Simulation summary

Task: estimate the RPBE on r²SCAN+rVV10 geometries result for a short-circuited Pt(111)/Hf0.5Zr0.5O2(111)/Pt(111) capacitor with the film in the ferroelectric Pca2_1 phase (6 cation planes thick, ordered alloy, fcc Pt strained to fit the film, abrupt single-domain model, polarization counted from cubic fluorite, with Al in place of all the outermost cations and 1/2 O removed for each outermost cation at its top interface) (remark: not checked against measurements; an electrode reconstructed).
Answer: polarisation-induced change in mean electron barrier Δφn (both interfaces, up state minus down state) 0.29 eV

Task: estimate the r²SCAN+rVV10 result for a zero-bias MIM junction of FE Hf0.5Zr0.5O2(001) (Pca2_1) with Mo(110) on both sides (8 cation planes thick, ordered alloy, bcc Mo strained to fit the film, abrupt single-domain model, polarization relative to cubic fluorite, Pt replacing the metal in the top electrode's first plane) (remark: not checked against measurements; an electrode reconstructed).
Answer: polarisation-induced change in mean electron barrier Δφn (both interfaces, up state minus down state) 0.68 eV, Eup − E_down per unit area -1.31 J m⁻² and first-order estimate of the voltage applied to the top electrode for equal stability of both polarities 1.13 V

Task: estimate the TASK on r²SCAN+rVV10 geometries result for an orthorhombic (Pca2_1) Hf0.5Zr0.5O2(001) ferroelectric capacitor with Ti-terminated TiN(111) electrodes at zero bias (8 cation planes thick, ordered alloy, rock-salt TiN strained to fit the film, abrupt single-domain model, polarization counted from cubic fluorite, with Mo in place of the metal of the electrode's first plane at its top interface) (remark: not checked against measurements).
Answer: polarisation-induced change in mean electron barrier Δφn (both interfaces, up state minus down state) 0.68 eV

Q: What does r²SCAN+rVV10 give for a zero-bias MIM junction of FE Hf0.5Zr0.5O2(001) (Pca2_1) with W(110) on both sides (8 cation planes thick, ordered alloy, bcc W strained to fit the film, abrupt single-domain model, polarization relative to cubic fluorite, Ti replacing the metal in the top electrode's first plane) (remark: not checked against measurements; a band edge is near the Fermi level in r2SCAN+rVV10, so carriers may spill into the film; electrons in the film probably pin an interface's barrier)?
A: The polarisation-induced change in mean electron barrier Δφn (both interfaces, up state minus down state) is -0.79 eV.

Q: What does TASK on r²SCAN+rVV10 geometries give for a shorted capacitor of polar (Pca21) ZrO2 (001) between Mo(110) electrodes (8 cation planes thick, bcc Mo strained to fit the film, abrupt single-domain model, polarization counted from cubic fluorite, with 1/2 O added for each outermost cation at its top interface) (remark: not checked against measurements)?
A: The polarisation-induced change in mean electron barrier Δφn (both interfaces, up state minus down state) is 0.03 eV.

Q: What does TASK on r²SCAN+rVV10 geometries give for a zero-bias MIM junction of FE ZrO2(001) (Pca2_1) with W(110) on both sides (8 cation planes thick, bcc W strained to fit the film, abrupt single-domain model, polarization counted from cubic fluorite, with 1/2 F added for each outermost cation at its top interface) (remark: not checked against measurements)?
A: The polarisation-induced change in mean electron barrier Δφn (both interfaces, up state minus down state) is 0.07 eV.

Task: estimate the LDA on r²SCAN+rVV10 geometries result for a shorted capacitor of wurtzite Al0.67Sc0.33N (0001) between Pt(111) electrodes (8 cation planes thick, ordered alloy with zigzag chains of the rarer cation, fcc Pt strained to fit the film, abrupt single-domain model, with Ru in place of the metal of the electrode's first plane at its top interface) (remark: not checked against measurements; an electrode reconstructed).
Answer: polarisation-induced change in mean electron barrier Δφn (both interfaces, up state minus down state) -0.09 eV and Eup − E_down per unit area 1.39 J m⁻²

Q: What does RPBE on r²SCAN+rVV10 geometries give for a shorted capacitor of polar (Pca21) Hf0.5Zr0.5O2 (111) between Rh(111) electrodes (6 cation planes thick, ordered alloy, fcc Rh strained to fit the film, abrupt single-domain model, polarization counted from cubic fluorite, with 1/2 O removed for each outermost cation at its top interface) (remark: not checked against measurements)?
A: The polarisation-induced change in mean electron barrier Δφn (both interfaces, up state minus down state) is -0.02 eV and the Eup − E_down per unit area is -0.12 J m⁻².

Task: estimate the r²SCAN+rVV10 result for a short-circuited Pt(111)/wurtzite AlN(0001)/Pt(111) capacitor (8 cation planes thick, fcc Pt strained to fit the film, abrupt single-domain model, with 1/3 N removed for each outermost cation at its top interface) (remark: not checked against measurements; an electrode reconstructed).
Answer: polarisation-induced change in mean electron barrier Δφn (both interfaces, up state minus down state) -0.75 eV, Eup − E_down per unit area 0.83 J m⁻² and first-order estimate of the voltage applied to the top electrode for equal stability of both polarities -0.32 V

Task: estimate the RPBE on r²SCAN+rVV10 geometries result for a zero-bias MIM junction of FE Hf0.5Zr0.5O2(111) (Pca2_1) with Ru(0001) on both sides (6 cation planes thick, ordered alloy, hcp Ru strained to fit the film, abrupt single-domain model, polarization counted from cubic fluorite, with Nb in place of the metal of the electrode's first plane at its top interface) (remark: not checked against measurements).
Answer: polarisation-induced change in mean electron barrier Δφn (both interfaces, up state minus down state) 0.01 eV and Eup − E_down per unit area 0.15 J m⁻²

Task: estimate the LDA on r²SCAN+rVV10 geometries result for a shorted capacitor of wurtzite Al0.67Sc0.33N (0001) between Ru(0001) electrodes (8 cation planes thick, ordered alloy with zigzag chains of the rarer cation, hcp Ru strained to fit the film, abrupt single-domain model, with 1/3 N removed for each outermost cation at its top interface) (remark: not checked against measurements).
Answer: polarisation-induced change in mean electron barrier Δφn (both interfaces, up state minus down state) -0.41 eV and Eup − E_down per unit area 0.44 J m⁻²

Q: What does RPBE on r²SCAN+rVV10 geometries give for the Pd(111)/Al0.67Sc0.33N(0001)/Pt(111) capacitor, listed top to bottom, with wurtzite Al0.67Sc0.33N, short-circuited (8 cation planes thick, ordered alloy with zigzag chains of the rarer cation, fcc Pt and fcc Pd strained to fit the film, abrupt single-domain model) (remark: not checked against measurements)?
A: The polarisation-induced change in mean electron barrier Δφn (both interfaces, up state minus down state) is -0.27 eV and the Eup − E_down per unit area is 0.19 J m⁻².

Task: estimate the r²SCAN+rVV10 result for a short-circuited Mo(110)/wurtzite Al0.67Sc0.33N(0001)/Mo(110) capacitor (8 cation planes thick, ordered alloy with zigzag chains of the rarer cation, bcc Mo strained to fit the film, abrupt single-domain model, with 1/3 N added for each outermost cation at its top interface) (remark: not checked against measurements; an electrode reconstructed).
Answer: polarisation-induced change in mean electron barrier Δφn (both interfaces, up state minus down state) 0.01 eV, Eup − E_down per unit area -0.71 J m⁻² and first-order estimate of the voltage applied to the top electrode for equal stability of both polarities 0.32 V

Q: What does PBEsol on r²SCAN+rVV10 geometries give for an orthorhombic (Pca2_1) Hf0.5Zr0.5O2(001) ferroelectric capacitor with Ta-terminated TaN(111) electrodes at zero bias (8 cation planes thick, ordered alloy, rock-salt TaN strained to fit the film, abrupt single-domain model, polarization counted from cubic fluorite, with 1/2 O removed for each outermost cation at its top interface) (remark: not checked against measurements; an electrode reconstructed)?
A: The polarisation-induced change in mean electron barrier Δφn (both interfaces, up state minus down state) is -0.69 eV and the Eup − E_down per unit area is 0.13 J m⁻².

Q: What does RPBE on r²SCAN+rVV10 geometries give for an orthorhombic (Pca2_1) ZrO2(001) ferroelectric capacitor with Ti-terminated TiN(111) electrodes at zero bias (8 cation planes thick, rock-salt TiN strained to fit the film, abrupt single-domain model, polarization counted from cubic fluorite, with 1 O removed for each outermost cation at its top interface) (remark: not checked against measurements; a band edge is near the Fermi level in r2SCAN+rVV10, so carriers may spill into the film; electrons in the film probably pin an interface's barrier)?
A: The polarisation-induced change in mean electron barrier Δφn (both interfaces, up state minus down state) is -0.17 eV.